Simulation summary

We ran r2SCAN+rVV10 on the band of the bend of OH bonded to Si (mixed with the Si-O stretch of OH bonded to Si; motion of the slab's own bonds; one mode per cell) at the reacting site after the step O-Hf(C5H5)(NMe2)2* → O-HfH(C5H5)(NMe2)* + MeN=CH2 (earlier: HfCp(NMe2)3 binds at O-H and loses NMe2 as HNMe2) on (101) surface of α-cristobalite SiO₂ with 4.9 Q³ silanols/nm² (cell covering 1.6 square nanometres) (remark: not checked against measurements; the product may have lower forms) and found that its absolute IR intensity A per cell (E-field perpendicular to the surface) is 0.8 km/mol.